Computed values

| Crystal | Space group | Case | Method | Remark | Result |
|---|---|---|---|---|---|
| monoclinic HfO2 | P21/c | Rh on Hf's site, net spin 0 μB at charge -3 and 1 μB at charge -4, in a metastable form at charge -3 | r²SCAN | a lower electronic state was found; one charge is never the lowest (negative U); the host also self-traps holes; such energies were too low in their lab check | vertical emission energy for radiative capture of a hole by the defect in charge state -4 2.58 eV |
| α-quartz silicon(IV) oxide | P3221, trigonal | complex of Mg on the Si site and a H interstitial, total spin moment of 1 μB in the 0 charge state and 0 μB in the -1 charge state | DD-r2SCAN | such values missed their lab check | Eem^vert (e⁻ capture, initial q = 0) 5.02 eV; vertical photoionization energy for electron emission from charge state -1 8.56 eV; vertical emission energy for radiative capture of a hole by the defect in charge state -1 2.02 eV; vertical excitation energy from the VBM to the defect level, initial charge state 0 5.56 eV |
| 4H-carborundum | P63mc, hexagonal | Ir interstitial, spin magnetic moments of 1 and 0 μB in charge states +2 and +1, respectively, metastable in charge state +2 | HISS | one charge is never the lowest (negative U); such values missed their lab check | Eem^vert (e⁻ capture, initial q = +2) 2.63 eV; vertical photoionization energy for electron emission from charge state +1 3.61 eV; vertical emission energy for radiative capture of a hole by the defect in charge state +1 0.07 eV; vertical excitation energy from the VBM to the defect level, initial charge state +2 1.06 eV |
| β-trisilicon tetranitride | P63/m, hexagonal | Mn on the Si site, total spin moment of 4 μB in the -1 charge state and 5 μB in the -2 charge state | HSE | such energies were too low in their lab check | Eem^vert (e⁻ capture, initial q = -1) 2.07 eV; vertical photoionization energy for electron emission from charge state -2 3.69 eV; vertical emission energy for radiative capture of a hole by the defect in charge state -2 2.07 eV; vertical excitation energy from the VBM to the defect level, initial charge state -1 3.70 eV |
| diamond cubic elemental silicon | - | Ta interstitial, total spin moment of 2 μB in the +1 charge state and 1 μB in the 0 charge state | HSE | the spin is unsure; such energies were too low in their lab check | Eem^vert (e⁻ capture, initial q = +1) 0.43 eV; vertical photoionization energy for electron emission from charge state 0 0.59 eV; vertical emission energy for radiative capture of a hole by the defect in charge state 0 0.55 eV; vertical excitation energy from the VBM to the defect level, initial charge state +1 0.71 eV |
| β-Ga2O3 | C2/m | vacancy of Ga, on the Ga site with 4 O neighbours at a mean 1.84 Å, net spin 1 μB at charge -2 and 0 μB at charge -3, in a metastable form at charge -2 | r²SCAN | one charge is never the lowest (negative U); the host also self-traps holes; such energies were too low in their lab check | vertical emission energy for radiative capture of a hole by the defect in charge state -3 0.68 eV; vertical excitation energy from the VBM to the defect level, initial charge state -2 2.07 eV |
| HfZrO4 (hafnium zirconate) | Pc, monoclinic | Cu on the Hf site, total spin moment of 4 μB in the +1 charge state and 3 μB in the 0 charge state | r²SCAN | one charge is never the lowest (negative U); the same atoms are lower as another defect; the spin is unsure; one charge would lose its carrier to a band; such energies were too low in their lab check | Eem^vert (e⁻ capture, initial q = +1) 3.99 eV |
| InGaZnO4 (indium gallium zinc oxide) | P2/m, monoclinic | O self-interstitial, ordered-cation model, N↑ − N↓ equivalent to 1 μB at q = +1 and 0 μB at q = 0 | HSE | such energies were too low in their lab check | Eem^vert (e⁻ capture, initial q = +1) 0.76 eV; vertical excitation energy from the VBM to the defect level, initial charge state +1 2.26 eV |
| diamond (carbon) | - | substitutional Mo impurity, total spin moment of 0 μB in the +2 charge state and 1 μB in the +1 charge state | r²SCAN | a lower electronic state was found; one charge would lose its carrier to a band; such energies were too low in their lab check | Eem^vert (e⁻ capture, initial q = +2) 4.02 eV; vertical excitation energy from the VBM to the defect level, initial charge state +2 0.34 eV |
| wurtzite aluminium nitride | - | Si on the N site, total spin moment of 1 μB in the +4 charge state and 2 μB in the +3 charge state | HSE | it has rearranged away from the named sites; one charge is never the lowest (negative U); an unsure charge correction; such energies were too low in their lab check | Eem^vert (e⁻ capture, initial q = +4) 2.50 eV; vertical excitation energy from the VBM to the defect level, initial charge state +4 3.09 eV |
| α-aluminum(III) oxide | - | Ir interstitial, spin magnetic moments of 1 and 0 μB in charge states 0 and -1, respectively, metastable in charge state 0 | DD-r2SCAN | one charge is never the lowest (negative U); such values missed their lab check | Eem^vert (e⁻ capture, initial q = 0) 2.16 eV; vertical photoionization energy for electron emission from charge state -1 5.77 eV; vertical emission energy for radiative capture of a hole by the defect in charge state -1 4.38 eV; vertical excitation energy from the VBM to the defect level, initial charge state 0 7.99 eV |
| monoclinic zirconium(IV) oxide | - | Rh on the Zr site, spin magnetic moments of 1 and 0 μB in charge states -4 and -5, respectively, metastable in charge state -4 | HISS | one charge is never the lowest (negative U); it has rearranged away from the named sites; a lower electronic state was found; the host also self-traps holes; such values missed their lab check | vertical emission energy for radiative capture of a hole by the defect in charge state -5 4.21 eV |
| zinc-blende SiGe | F-43m | interstitial H, an ordered alloy, net spin 1 μB at charge 0 and 0 μB at charge -1 | r²SCAN | one charge is never the lowest (negative U); depends on the cell's size; such energies were too low in their lab check | Eem^vert (e⁻ capture, initial q = 0) 0.65 eV; vertical excitation energy from the VBM to the defect level, initial charge state 0 0.13 eV |
| wurtzite gallium mononitride | - | complex of Sc on the Ga site and a vacant N site, total spin moment of 1 μB in the +2 charge state and 0 μB in the +1 charge state | r²SCAN | one charge would lose its carrier to a band; such energies were too low in their lab check | Eem^vert (e⁻ capture, initial q = +2) 1.69 eV; vertical excitation energy from the VBM to the defect level, initial charge state +2 0.67 eV |